DFT results

rhombohedral Sr3Zn2Al7 [R-3m, rhombohedral] | r2SCAN | permittivity at 633 nm (ε1): -8.3 | permittivity at 633 nm (ε2): 26
tetragonal SrYbCd2Bi4 [I4mm, tetragonal] | r2SCAN+rVV10 | permittivity at 633 nm (ε1): 10 | permittivity at 633 nm (ε2): 17
hexagonal Nb4AlSnC2 [P-6m2, hexagonal] | r2SCAN | permittivity at 633 nm (ε1): 3.9 | permittivity at 633 nm (ε2): 17
cubic Ba2ScSnO6 [Fm-3m, cubic] | r2SCAN | permittivity at 633 nm (ε1): 2.1 | permittivity at 633 nm (ε2): 0.17
monoclinic YAu8In2 [C2/m, monoclinic] | r2SCAN | permittivity at 633 nm (ε1): -19 | permittivity at 633 nm (ε2): 18
orthorhombic AgAl [Pmmn, orthorhombic] | r2SCAN | permittivity at 633 nm (ε1): -14 | permittivity at 633 nm (ε2): 32
ZrNiAl-type LaPdSn | r2SCAN | permittivity at 633 nm (ε1): 1.2 | permittivity at 633 nm (ε2): 22
orthorhombic Zr2Ir2Al [Immm, orthorhombic] | r2SCAN | permittivity at 633 nm (ε1): 0.03 | permittivity at 633 nm (ε2): 12
cubic RuPdCuGe [F-43m, cubic] | r2SCAN | permittivity at 633 nm (ε1): -0.32 | permittivity at 633 nm (ε2): 15
BaPtZn2 [R3m] | r2SCAN | permittivity at 633 nm (ε1): -8.7 | permittivity at 633 nm (ε2): 12
cubic Mo3PtCuN [P2_13, cubic] | r2SCAN | permittivity at 633 nm (ε1): 0.72 | permittivity at 633 nm (ε2): 43
tetragonal ZrTi2In4 [I4/mmm, tetragonal] | r2SCAN | permittivity at 633 nm (ε1): 6.1 | permittivity at 633 nm (ε2): 19
tetragonal YZn3Si [I4mm, tetragonal] | r2SCAN | permittivity at 633 nm (ε1): 3.6 | permittivity at 633 nm (ε2): 27
CsPdS [C2/m] | r2SCAN+rVV10 | permittivity at 633 nm (ε1): 3.6 | permittivity at 633 nm (ε2): 0.47
hexagonal Ta3Se4 [P6_3/m, hexagonal] | r2SCAN | permittivity at 633 nm (ε1): 12 | permittivity at 633 nm (ε2): 13
hexagonal Sc6CuSb2 [P-62m, hexagonal] | r2SCAN | permittivity at 633 nm (ε1): 1.1 | permittivity at 633 nm (ε2): 12
orthorhombic Ag5MgS4 [Immm, orthorhombic] | r2SCAN | permittivity at 633 nm (ε1): 5.8 | permittivity at 633 nm (ε2): 1.7
tetragonal YSi3 [I4/mmm, tetragonal] | r2SCAN | permittivity at 633 nm (ε1): -3.0 | permittivity at 633 nm (ε2): 33
orthorhombic La4Pd3Ge [Pmm2, orthorhombic] | r2SCAN | permittivity at 633 nm (ε1): -1.8 | permittivity at 633 nm (ε2): 16
cubic CuAl2S4 [Fd-3m, cubic] | r2SCAN | permittivity at 633 nm (ε1): 2.1 | permittivity at 633 nm (ε2): 0.65
cubic Rh2MnIn [Fm-3m, cubic] | r2SCAN | permittivity at 633 nm (ε1): 0.17 | permittivity at 633 nm (ε2): 19
Sc4RuRh2 [R-3m] | r2SCAN | permittivity at 633 nm (ε1): -3.6 | permittivity at 633 nm (ε2): 13
MgNi2Ga2 [P4/mbm] | r2SCAN | permittivity at 633 nm (ε1): -2.0 | permittivity at 633 nm (ε2): 18
orthorhombic La3Mg4Pd4 [Immm, orthorhombic] | r2SCAN | permittivity at 633 nm (ε1): -6.9 | permittivity at 633 nm (ε2): 12